1. cubic CsGeI<sub>3</sub> (Pm-3m): AM05 elastic stiffness coefficient c<sub>44</sub> 9.05 GPa, Poisson's ratio from the Hill-averaged bulk and shear moduli 0.242, longitudinal sound speed in the polycrystalline material 2.692 km/s, polycrystalline transverse sound velocity 1.571 km/s, θ<sub>D</sub> from elastic constants 150.3 K
2. α-quartz-type AlPO<sub>4</sub>, -0.8% biaxial strain in the (11-20) plane: r²SCAN a 4.925 Å, unit cell dimension c 10.88 Å, ρ 2.644 g/cm³, shortest bond length from Al to its first coordination sphere 1.734 Å, maximum distance from Al to its first-shell neighbors 1.742 Å; vs measured: unstrained AlPO4 (berlinite (α-quartz type), P3121): a = 4.942, c = 10.97 Å (298 K, X-ray diffraction); unstrained AlPO4 (berlinite, P3121): density = 2.56 g/cm³
3. Hf<sub>3</sub>Si<sub>3</sub>N<sub>8</sub> (R3), on the lattice of Ge3Si3N8: GGA-PBEsol mean distance to the closest neighbouring atom 1.838 Å, mean distance d<sub>avg</sub> of the 4 nearest atoms from the Hf site 2.016 Å
4. Cu<sub>2</sub>NF (P-4m2), +3.6% uniaxial strain along [110], other dimensions held: DFT-LDA computed bandgap energy 0.00 eV
5. Pb<sub>2</sub>FeBiO<sub>6</sub> (P4/mmm): RPBE maximum site-projected spin moment 3.082 μB
6. BaZrSi3O9 (P-6c2): GGA-PBE mean atomic volume 14.7 Å^3/atom
7. ordered K<sub>0.8</sub>Na<sub>0.2</sub>Cl (I4/mmm), at 4 GPa: GGA-PBE computed smallest valence-to-conduction band gap at the same k-point 5.411 eV
8. Ta2NiSe5, sheet, on the lattice of Ta2NiS5: GGA-PBEsol work function φ 4.90 eV